DFT results

Within SCAN+rVV10, the barium tin germanide Ba3Sn2Ge2 in Immm is found to have a density of states N(E) averaged over approximately EF ± 0.2 eV of 0.505 states/eV per atom.
intermetallic ZrPd7 in Fm-3m (at a pressure of 3 GPa) was studied in HSE06, where its density of states N(E) averaged over approximately EF ± 0.2 eV equals 0.331 states/eV per atom.
InBPAs in R3m was studied in BEEF-vdW, where its density of states N(E) averaged over approximately EF ± 0.2 eV equals 0.312 states/eV per atom and its average band velocity magnitude at EF equals 6.298 10⁵ m/s.
Within r2SCAN-L, intermetallic AgAuNiSn in P3m1 (at a pressure of 5 GPa) is found to have a density of states N(E) averaged over approximately EF ± 0.2 eV of 0.399 states/eV per atom.
Within HSE06, CaIr2Sn7 in I4/mmm is found to have a density of states N(E) averaged over approximately EF ± 0.2 eV of 0.319 states/eV per atom.
Within r2SCAN, the palladium bismuth arsenide Pd6BiAs in R-3m is found to have a density of states N(E) averaged over approximately EF ± 0.2 eV of 0.599 states/eV per atom.
Ir3Se2Te4 in C2/m (+1.5% uniaxial strain along [100], other dimensions held) was studied in v2-sregTM, where its density of states N(E) averaged over approximately EF ± 0.2 eV equals 0.188 states/eV per atom.
intermetallic AgCo4 in I4/m was studied in PBEsol (remark: doubtful), where its density of states N(E) averaged over approximately EF ± 0.2 eV equals 0.966 states/eV per atom and its degree of spin polarisation around EF equals -68.04 %.